First-principles data

At the r2SCAN+rVV10 level, polar orthorhombic (Pca21) ZrO2 ((011) film at +3% biaxial strain) shows a mean Bader charge of O of -1.34 e.